First-principles data

DFT (PBE) gives neutral copper on the silicon site in tetragonal CuAlSiSe₄ (I4̄, no. 82) (calculated in a cell of 35 atoms) (remark: doubtful) a net spin moment of the cell of 0.195 μB and a largest spin moment on one atom of 0.031 μB. DFT (PBE) gives a neutral vacancy on the cobalt sublattice in orthorhombic magnesium cobalt oxide MgCoO₂ (Pmn2₁, no. 31) (relative to the pure elements, supercell of 32 atoms) (remark: not the ground state; doubtful) a defect formation energy of 0.38 eV.